[harmonic transition-state theory on r2SCAN+rVV10//rev-vdW-DF2] the reaction C2H4* → CH2CH* + H* on Rh(111) (remark: the same calculation in rev-vdW-DF2 missed its lab check on barriers; the slab's lower magnetic state isn't used): log10(k_1/s⁻¹), forward step, T = 200 °C = 9.0, log10(k_1/s⁻¹), forward step, T = 300 °C = 9.6, log10(k_1/s⁻¹), forward step, T = 400 °C = 10.0, lg(k_rev/s⁻¹) at 300 °C, site-normalised, unit coverages = 7.3, log10 of the fraction of gas-phase collisions with the surface that lead to reaction at 300 °C = 0.0
[harmonic transition-state theory on rev-vdW-DF2] surface dissociation of OH* to H* + O* on Mo(110) precovered by oxygen (10.7 atoms nm⁻²), cell cross-section 1.12 nm^2 (remark: this method missed its lab check on clean surfaces' barriers; the layer has a lower arrangement that the search missed): log10(k_1/s⁻¹), forward step, T = 200 °C = 1.9, log10(k_1/s⁻¹), forward step, T = 300 °C = 3.8, log10(k_1/s⁻¹), forward step, T = 400 °C = 5.2